Computed values

When a (0001)-oriented film of Al$_{3}$Ni$_{2}$ (~10 Å thick, outermost Al replaced by In) is calculated with PW91, the workfunction is 3.73 eV.
We ran DFT (PBEsol) on Si substituting for P (next to 1 Al and 3 Sc) in ScAlP2 (P3m1) (5.56% Si) and found that its total magnetization of the cell is 1 μB and its maximum site-projected spin moment is 0.211 μB.
We ran DFT (PBEsol) on the Sb$_\text{Hf}$ defect in Mg$_{2}$HfSiO$_{6}$ (R3, rhombohedral) (sublattice concentration 1/4) and found that its cell length a is 5.066 angstrom, its c-axis lattice parameter is 13.49 angstrom, its average distance from the dopant site to its 6 nearest neighbors is 2.133 angstrom and its change in average atomic volume is 0.577 %.
When SrCu$_{2}$Sb$_{2}$ (P4/nmm, tetragonal) is calculated with DFT (PBEsol), the average DOS within approximately ±0.4 eV of the Fermi level is 0.304 states/eV per atom.
We ran SCAN on the (100) surface of SiSn (Imm2) (8.4 Å film, hydrogen-capped) and found that its electron affinity χ is 3.39 eV.
We ran DFT (PBE) on BaBe$_{3}$O$_{4}$ (P-62c, hexagonal) and found that its theoretical largest eigenvalue gap in the neighborhood of the Fermi level is 4.345 eV and its theoretical energy gap between occupied and unoccupied states is 4.345 eV.
We ran MACE-MPA-0 (machine-learned potential) on LiAg$_{3}$O$_{2}$ (R-3m, rhombohedral) and found that its B$_{0}$ is 60 GPa.
We ran PBE+D3(BJ) on Sn$_{3}$Se$_{5}$S (R3, rhombohedral) and found that its ΔE$_{mix}$ vs. P-3m1 SnS$_{2}$ and P-3m1 SnSe$_{2}$ is 3.036 meV per atom and its harmonic average of the effective mass of holes over crystal directions is 0.571 m_0.
When the I$_\text{Se}$ defect (next to 3 Sn) in ZrSn$_{3}$Se$_{8}$ (P-3m1, trigonal) (I doping level: 6.25%) is calculated with DFT-LDA (remark: doubtful), the total magnetization of the cell is 0.003 μB and the maximum site-projected spin moment is 0.001 μB.
We ran DFT-LDA on the (010) face of NaHS (P2$_{1}$/m, monoclinic) (t$_{film}$ = 9.0 Å) and found that its VBM depth below vacuum is 5.62 eV.
We ran PET-OMat-S (machine-learned potential) on Ru$_{2}$PtNi$_{2}$Al$_{5}$ (P4/mmm, tetragonal) and found that its volume per atom is 13.2 Å3/atom.
We ran DFT (PBE) on CdZnSnO4 (Pmma) and found that its cell length a is 6.245 angstrom, its b is 3.292 angstrom, its c-axis lattice parameter is 9.050 angstrom, its density is 6.434 g/cm3, its ⟨d$_{NN}$⟩ is 2.055 angstrom and its average distance between Sn and its 6 nearest neighbours is 2.129 angstrom.
We ran r²SCAN+D3(BJ) on a neutral Se vacancy (site 1 of 7) in Mo4SSe7 (P3m1) (36-atom cell) and found that its theoretical largest eigenvalue gap in the neighborhood of the Fermi level is 0.390 eV and its theoretical energy gap between occupied and unoccupied states is 0.390 eV.
When the (11-20) surface of CdZrCSe (P3m1) (8.0 Å film) is calculated with DFT (PBE), the theoretical minimum direct band gap is 1.110 eV.
We ran PBE+D3(BJ) on the (001) surface of MgO (Fm-3m) (8.5 Å film) and found that its theoretical bandgap is 3.54 eV. In experiments on bulk MgO (rock-salt, Fm-3m), the band gap is 8.0 eV (approximate value).
We ran DFT (PBE) on InAlPSb (R3m, rhombohedral) and found that its average DOS within approximately ±0.2 eV of the Fermi level is 0.075 states/eV per atom.